Computed values

compound & system & theory & remark & result \\
\hline
layer of atomically adsorbed C on θ-CuAl$_2$(101) terminated by both Al and Cu & A = 1.41 nm² & r²SCAN+rVV10//rev-vdW-DF2 & not checked against measurements; the surface itself rearranges; may be far too high, as forms that rebuild the surface were set aside & average formation energy per adsorbate with respect to CH$_4$ and H$_2$ gases, 8.5 adsorbates/nm² 2.15 eV \\
an adlayer of Cp on Al-terminated NiAl(100) & 1.0 nm² cell & r²SCAN+rVV10//rev-vdW-DF2 & not checked against measurements; a forced packing, past saturation & average formation energy per adsorbate with respect to CH$_4$ and H$_2$ gases, 5.0 adsorbates/nm² 5.83 eV; average formation energy per adsorbate with respect to CH$_4$ and H$_2$ gases, 6.0 adsorbates/nm² 6.34 eV \\
adlayer of CH$_3$CH(CH$_2$)CH$_3$ on Al/Cu-terminated η2-CuAl(001) (axes b < c < a) & A = 1.23 nm² & rev-vdW-DF2 & not checked against measurements; the surface itself rearranges; a forced packing, past saturation & average formation energy per adsorbate with respect to CH$_4$ and H$_2$ gases, 6.5 adsorbates/nm² 3.00 eV \\
an adlayer of SiCl on Si/Ti-terminated Ti5Si3(0001) & 1.44 nm² cell & r²SCAN+rVV10//rev-vdW-DF2 & not checked against measurements; at best metastable in rev-vdW-DF2; run without spin, with rev-vdW-DF2's change with spin added; the program warned about an electronic state & ΔE$_f$ per adsorbate at θ = 5.6 nm⁻² (ref. SiH$_4$(g), HCl(g), H$_2$(g)) -1.55 eV \\
adlayer of RhCp on Rh(100) & A = 1.16 nm² & rev-vdW-DF2 & not checked against measurements; at best metastable in rev-vdW-DF2 & average formation energy per adsorbate at a coverage of 5.2 nm⁻², relative to bulk Rh and gas-phase CH$_4$ and H$_2$ 5.25 eV \\
Al(CH$_3$)(ads) on RuAl(110), mixed Al–Ru termination & A = 1.01 nm² & RPBE//rev-vdW-DF2 & not checked against measurements; lies above a mixture of thinner and denser layers in rev-vdW-DF2 & average formation energy per adsorbate at a coverage of 2.0 nm⁻², relative to bulk Al and gas-phase CH$_4$ and H$_2$ -0.76 eV; average formation energy per adsorbate at a coverage of 3.9 nm⁻², relative to bulk Al and gas-phase CH$_4$ and H$_2$ -0.79 eV; average formation energy per adsorbate at a coverage of 5.9 nm⁻², relative to bulk Al and gas-phase CH$_4$ and H$_2$ -0.80 eV \\
adlayer of NH$_2$ on Al-terminated D023-ZrAl$_3$(110) & A = 1.47 nm² & r²SCAN+rVV10//rev-vdW-DF2 & not checked against measurements & average formation energy per adsorbate with respect to NH$_3$ and H$_2$ gases, 0.7 adsorbates/nm² -1.63 eV; average formation energy per adsorbate with respect to NH$_3$ and H$_2$ gases, 2.0 adsorbates/nm² -1.60 eV; average formation energy per adsorbate with respect to NH$_3$ and H$_2$ gases, 4.1 adsorbates/nm² -1.25 eV; average formation energy per adsorbate with respect to NH$_3$ and H$_2$ gases, 6.1 adsorbates/nm² -1.06 eV \\
layer of H adatoms on the Al-terminated (10$\bar{1}$1) surface of Ni$_2$Al$_3$ & A = 1.21 nm² & rev-vdW-DF2 & not checked against measurements; lies above a mixture of thinner and denser layers in rev-vdW-DF2 & average formation energy per adsorbate at a coverage of 6.6 nm⁻², relative to gas-phase H$_2$ -0.20 eV; average formation energy per adsorbate at a coverage of 8.3 nm⁻², relative to gas-phase H$_2$ -0.20 eV \\
SiH adsorbed on Ir(100) & A = 1.19 nm² & r²SCAN+rVV10//rev-vdW-DF2 & - & average formation energy per adsorbate with respect to SiH$_4$ and H$_2$ gases, 0.8 adsorbates/nm² -3.31 eV; average formation energy per adsorbate with respect to SiH$_4$ and H$_2$ gases, 2.5 adsorbates/nm² -3.33 eV; average formation energy per adsorbate with respect to SiH$_4$ and H$_2$ gases, 5.0 adsorbates/nm² -3.38 eV; average formation energy per adsorbate with respect to SiH$_4$ and H$_2$ gases, 7.6 adsorbates/nm² -3.24 eV; average formation energy per adsorbate with respect to SiH$_4$ and H$_2$ gases, 8.4 adsorbates/nm² -3.09 eV; average formation energy per adsorbate with respect to SiH$_4$ and H$_2$ gases, 10.1 adsorbates/nm² -2.84 eV \\
MeC(NMe)2 adsorbed on the Co/Si-terminated CoSi$_2$(110) surface & 1.62 nm² cell, Me-amd: N,N'-dimethylacetamidinate & rev-vdW-DF2 & not checked against measurements & ΔE$_f$ per adsorbate at θ = 0.6 nm⁻² (ref. CH$_4$(g), NH$_3$(g), H$_2$(g)) 2.71 eV; ΔE$_f$ per adsorbate at θ = 1.2 nm⁻² (ref. CH$_4$(g), NH$_3$(g), H$_2$(g)) 2.77 eV; ΔE$_f$ per adsorbate at θ = 1.9 nm⁻² (ref. CH$_4$(g), NH$_3$(g), H$_2$(g)) 2.82 eV; ΔE$_f$ per adsorbate at θ = 2.5 nm⁻² (ref. CH$_4$(g), NH$_3$(g), H$_2$(g)) 2.86 eV; ΔE$_f$ per adsorbate at θ = 3.1 nm⁻² (ref. CH$_4$(g), NH$_3$(g), H$_2$(g)) 3.04 eV; ΔE$_f$ per adsorbate at θ = 3.7 nm⁻² (ref. CH$_4$(g), NH$_3$(g), H$_2$(g)) 3.38 eV \\